Simulation summary

r²SCAN, with a core hole gives hexagonal LiBe3AlC2H2 (P63mc) (element: C) a mean C 1s core-level binding energy from core-hole calculations of 282.18 eV and a maximum C 1s BE difference between sites of 0.39 eV.